Task: estimate the DFT (r2SCAN) result for Zr12As13 [P-3m1].
Answer: calculated density 6.56 g cm⁻³, E_compound − E_competing phases 37 meV per atom, cohesive energy 5.47 eV atom⁻¹ and total density of states (TDOS) at E_F 0.33 per eV per atom